DFT results

We ran DD-r²SCANH with spin-orbit coupling on Si₂Se [Cmcm] and found that its excess of the least direct gap over the band gap by DD-r2SCANH is 0.00 eV.